Simulation summary

rhombohedral ordered CdGe$_{0.5}$Si$_{0.5}$O$_{3}$ in No. 146 by PBEsol -> formation energy -1.80 eV per atom